Calculated properties

Within r2SCAN+rVV10, BeSbF5 (Pnma) is found to have a formation energy of -2.91 eV atom⁻¹.
Within r2SCAN+rVV10, Ar1 Ni2 O4 (R-3m) is found to have a net magnetization of 0.00 Bohr magnetons per atom.